Simulation summary

bare bixbyite In2O3(111) surface, top In atom (originally bonded to 5 O) carrying 1 CF3COO (the surface has 1 H on its O atoms), simulation cell with a 1.78 nm² cross-section parallel to the surface
functional: r²SCAN+rVV10
remark: a state may be metastable
Bader charge of the In atom: 1.98 e
total Bader charge of the ligands: -0.79 e
outward displacement of the In atom: 0.11 Å
length of the In atom's shortest bond to the surface: 2.10 Å
number of the In atom's remaining bonds to the surface: 5